Simulation summary

OsRuAl4 (C2/m) (+1.2% shear strain between [010] and [100]) was studied in DFT-PBEsol, where its min. optical phonon freq. at Γ (imag. as negative) equals 131.6 1/cm.
TiSi2O6 (C2, monoclinic) was studied in DFT-r2SCAN, where its min. optical phonon freq. at Γ (imag. as negative) equals 89.37 1/cm, its ε∞ (isotropic average) equals 2.770 and its static refractive index n(0) averaged over directions equals 1.664.